Calculated properties

We ran harmonic transition-state theory on optB88-vdW//rev-vdW-DF2 on the elementary step C₂H₄* → 2CH₂* on the Ru(101̄5) surface (remark: the same calculation in rev-vdW-DF2 missed its lab check on barriers) and found that its log10 of the forward rate constant in s⁻¹ at 200 °C is 2.5, its log10 of the forward rate constant in s⁻¹ at 300 °C is 4.4, its log10 of the forward rate constant in s⁻¹ at 400 °C is 5.8, its 300 °C reverse rate constant per site at unit coverages, log10(k/s⁻¹) is 5.9 and its log10 of the reactive sticking probability at 300 °C is 0.0.